Computed values

Calculations on B trapped at a vacancy of Al in NbAl3 (I4/mmm) (the lowest of the inequivalent Al sites, B next to 4 Nb and 8 Al, including the vacancy's formation, B taken from α-rhombohedral B, removed Al referred to the pure element) with r2SCAN (remark: not checked against measurements) yield a solution energy without ZPE correction of 1.95 eV.
Calculations on Rh_O in IrO₂ (P4₂/mnm, tetragonal) with PBEsol on r²SCAN geometries (remark: not checked against measurements) yield a solution energy of Rh relative to bulk Rh and O₂ of 6.52 eV.